DFT results

## reaction Rh(CH2CHCHCH2)(Cp)* → Rh(CH2CHCCH2)(Cp)* + H* on Rh(111) precovered with 5.7 NH per nm², A = 1.57 nm²
harmonic transition-state theory on optB88-vdW//rev-vdW-DF2 results
remark: the same calculation in rev-vdW-DF2 missed its lab check on clean surfaces' barriers; may be too fast, as any rise to the separated fragments isn't counted
log10 of the reactive sticking probability at 300 °C, assuming no blocking by the layer: -7.3